First-principles data

compound; space group; theory; V/N [A^3/atom]
NbSi7C8; P3m1; MACE-MPA-0 (machine-learned potential); 11.1